Computed values

| formula | symmetry | case | method | remark | result |
|---|---|---|---|---|---|
| ordered Cd0.75Hg0.25TlCl | No. 121 | biaxial ε_∥ = +2.4%, (001) plane | r²SCAN-L | doubtful | density of states within about 0.4 eV of the Fermi level 0.093 states/eV per atom |
| Zr2TaIn | P4/mmm | - | hybrid DFT (HSE06) | - | density of states within about 0.2 eV of the Fermi level 0.704 states/eV per atom; mean Fermi velocity 4.311 10⁵ m/s; shear modulus (Hill average) 43.47 GPa; Young's modulus (Hill average) 115.9 GPa; elastic constant C11 146.8 GPa; elastic constant C12 123.7 GPa |